Crystal & Space group & Case & Method & Remark & In 3d core-level shift with respect to the site-averaged pristine bulk value [eV] & Initial-state In 3d binding-energy shift with respect to the In site average in the pristine crystal [eV] & Screening contribution to the In 3d binding-energy shift vs. the indium site average in the pristine crystal [eV] \\
\hline
IGZO & P2/m, no. 10 & In-on-Ga antisite, Ga and Zn ordered in rows, charge 0, atom: In with 5 O at 2.07 to 2.22 Å, part of the defect & r2SCAN ΔSCF & such values missed their lab check, which had only other elements & 0.10 & 0.11 & -0.01 \\